DFT results

Within r2SCAN meta-GGA, migration of the C interstitial in tetragonal titanium aluminide (TiAl) (P4/mmm, no. 123) (C surrounded by 3 Al and 3 Ti at the rate-determining saddle point for three-dimensional diffusion) (remark: run without spin, though r2SCAN would give the crystal moments) is found to have a shortest C-Al distance of 1.89 Å, a shortest C-Ti distance of 1.89 Å, a distance of C from the nearest ideal Ti site of 1.40 Å and a length of C's hop of 2.84 Å. Interstitial C in tetragonal copper dialuminide (CuAl₂) (I4/mcm, no. 140) (θ phase, 96-atom host supercell) was studied in r2SCAN meta-GGA, where its shortest C-Al distance equals 1.96 Å, its coordination number of C equals 4, its relaxation volume equals 7.5 Å³, its lowest principal value of the elastic dipole tensor equals 4.5 eV, its middle principal value of the elastic dipole tensor equals 4.5 eV and its highest principal value of the elastic dipole tensor equals 7 eV. C migration by the interstitial mechanism in Ni2Al3 (P-3m1) (at the highest saddle for diffusion within the (001) plane, C next to 2 Al and 2 Ni) was studied in r2SCAN meta-GGA, where its shortest C-Al distance equals 1.90 Å, its shortest C-Ni distance equals 2.00 Å, its distance of C from the nearest ideal Al site equals 1.49 Å and its length of C's hop equals 1.34 Å. interstitial C at the Σ3 (112)[1-10] symmetric tilt grain boundary in L12 Al3Sc (number of solute atoms per unit GB area = 0.61 nm⁻²) was studied in r2SCAN meta-GGA, where its shortest C-Al distance equals 1.98 Å, its shortest C-Sc distance equals 2.18 Å and its expansion normal to the boundary, relative to the clean one equals 0.01 Å.